DFT results

| formula | case | method | remark | result |
|---|---|---|---|---|
| hydroxylated m-HfO2(-111) with 2.3 terminal and 2.3 bridging OH groups per nm² | band of the O-H stretch of hydrogen-bonded OH bonded to two Hf (one mode per cell) at the reacting site after the step OH* + MeSO3H → O3SMe* + H2O, supercell cross-section 1.3 nm² | r²SCAN+rVV10 | not checked against measurements; the product may have lower forms | absolute IR intensity A per cell (E-field perpendicular to the surface) 74 km/mol |
| bare W(110) surface | band of the skeletal bend at C bonded to two C, N and two W (mixed with the skeletal bend at W bonded to N and 10 W; the 2nd highest in wavenumber of 3 such; one mode per cell) at the reacting site after the step aniline → NHPh* + H* (aniline dissociates at a bond to H), supercell cross-section 1.1 nm² | PBEsol | not checked against measurements; the product may have lower forms | absolute IR intensity A per cell (E-field perpendicular to the surface) 0.1 km/mol |
| Q³ α-cristobalite SiO2(101) surface (4.9 SiOH nm⁻²) | band of the symmetric Si-C stretch of CH3 bonded to Si (mixed with the symmetric Si-O stretch of O bonded to two Si; one mode per cell) at the reacting site before the step O-SiMe3* + [AlMe2(OiPr)]2 → O-Al2Me3(OiPr)2* + SiMe4 (earlier: SiMe3(NMe2) binds at O-H and loses NMe2 as HNMe2), supercell cross-section 1.6 nm² | rev-vdW-DF2 | not checked against measurements; less sure, as it couples to atoms that were held | absolute IR intensity A per cell (E-field perpendicular to the surface) 4.4 km/mol |
| Ge(111), with one H on each top Ge atom | band of the symmetric C-H stretch of CH3 bonded to Si (3 modes per cell) at the reacting site after the step Ge-H* + SiMe3(NMe2) → Ge-SiMe3* + HNMe2, 1.2 nm² cell | PBEsol | not checked against measurements; the product may have lower forms | absolute IR intensity A per cell (E-field perpendicular to the surface) 6.4 km/mol |
| bare Rh(111) surface | band of the symmetric C-H stretch of CH3 bonded to Al (one mode per cell) at the reacting site after the step AlMe3 → AlMe2* + Me*, supercell cross-section 1.0 nm² | rev-vdW-DF2 | not checked against measurements; the product may have lower forms | absolute IR intensity A per cell (E-field perpendicular to the surface) 4.6 km/mol |
| bare Pt(111) | band of the antisymmetric Pt-O stretch of O bonded to three Pt (2 modes per cell) at the reacting site after the step RuO4 → RuO3* + O*, 1.1 nm² cell | PBEsol | not checked against measurements; the product may have lower forms | absolute IR intensity A per cell (E-field perpendicular to the surface) 0.0 km/mol |
| Si(100)-(2×1) with coadsorbed OH and H (one pair per dimer, all OH along one edge of the dimer row) | band of the Mo-O stretch of O bonded to Mo and Si (mixed with the Si-O stretch of O bonded to Mo and Si; one mode per cell) at the reacting site before the step O-H* + O-MoO2Cl* → (O)2MoO2* + HCl (earlier: MoO2Cl2 binds at O-H and loses Cl as HCl), supercell cross-section 1.2 nm² | PBEsol | not checked against measurements; another conformer than in r2SCAN+rVV10; rough, from few k-points | IIR per cell (in-plane, x + y) 430 km/mol |
| Ru(0001) with a (2×2) O adlayer at quarter-monolayer coverage in hcp hollows | band of the wag of CH2 bonded to C and two Ru (mixed with the rock of CH3 bonded to C; one mode per cell) at the reacting site after the step ZnEt2 → ZnEt* + Et*, supercell cross-section 1.0 nm² | r²SCAN+rVV10 | not checked against measurements; the product may have lower forms | absolute IR intensity A per cell (E-field perpendicular to the surface) 0.4 km/mol |
| amorphous InGaZnO4 with 6.9 OH/nm² | band of the Si-H stretch of SiH2 bonded to N and O (the lower in wavenumber of 2 such; one mode per cell) at the reacting site before the step O-H* + O-SiH2(NEt2)* → (O)2SiH2* + HNEt2 (earlier: SiH2(NEt2)2 binds at O-H and loses NEt2 as HNEt2), supercell cross-section 1.2 nm² | PBEsol | not checked against measurements; one small patch, and a learned potential made the glass | absolute IR intensity A per cell (E-field perpendicular to the surface) 39 km/mol |
| (10-10) surface of β-Si3N4 bearing 4.5 NH2 and 4.5 NH per square nanometer | band of the scissor of NH2 bonded to Si (one mode per cell) at the reacting site after the step N-H* + SiMe3(NMe2) → N-SiMe3* + HNMe2, supercell cross-section 1.3 nm² | PBEsol | not checked against measurements; the product may have lower forms | absolute IR intensity A per cell (E-field perpendicular to the surface) 5.6 km/mol |
| bare Mo(110) surface | band of the N-N stretch of NH2 bonded to Mo and N (mixed with the skeletal bend at Mo bonded to 10 Mo and N; one mode per cell) at the reacting site after the step N2H4 → NHNH2* + H* (N2H4 dissociates at a bond to H), supercell cross-section 1.1 nm² | rev-vdW-DF2 | not checked against measurements; the product may have lower forms | absolute IR intensity A per cell (E-field perpendicular to the surface) 2.1 km/mol |
| hydroxylated α-Al2O3(0001), with 5.1 terminal OH and 5.1 bridging OH per nm² | band of the bend of OH bonded to Al (one mode per cell), 1.4 nm² cell | PBEsol | not checked against measurements | absolute IR intensity A per cell (E-field perpendicular to the surface) 500 km/mol |